Computed values

## Mg2SeS [P4/mmm]
DFT (r2SCAN) results
remark: doubtful: it includes the strain energy of another functional's geometry
mixing enthalpy with respect to Fm-3m MgSe and Fm-3m MgS: 21.74 meV atom⁻¹